1. NaAuAl2Te4 (space group I41/acd), temperature: 300: Boltzmann equation in PET-MAD, on a structure that the potential relaxed and DFT didn't mean lattice thermal conductivity at 300 K by the Boltzmann equation in a learned potential 0.30 W/(m K), lattice thermal conductivity in its best direction at 300 K by the Boltzmann equation in a learned potential 0.31 W/(m K), lattice thermal conductivity in its worst direction at 300 K by the Boltzmann equation in a learned potential 0.29 W/(m K), ratio of the best direction's lattice thermal conductivity to the worst's at 300 K by the Boltzmann equation in a learned potential 1.07, mean lattice thermal conductivity with one isotope of each element at 300 K by the Boltzmann equation in a learned potential 0.30 W/(m K), mean width of the phonons, as a share of their frequency, at 300 K by the Boltzmann equation in a learned potential 7.29 %